DFT results

[DFT-PBEsol] LiSiNO (space group Pca21), (100) surface, 7.8 Å film: γ_surf = 1.66 J/m2
[r2SCAN+rVV10] Heusler LiPd2Ge (space group Fm-3m), (110) surface, 10.6 Å film (remark: doubtful: it includes the strain energy of another functional's geometry): γ_surf = 1.13 J/m2
[DFT (r2SCAN)] Nb₄C₂PS (11-20) (space group P-6m2, no. 187), slab thickness = 5.0 Å (remark: doubtful: it includes the strain energy of another functional's geometry): γ_surf = 2.15 J/m2
[DFT-PBEsol] CoTa2O6 (space group P42/mnm), (001) surface, 9.0 Å film: γ_surf = 2.20 J/m2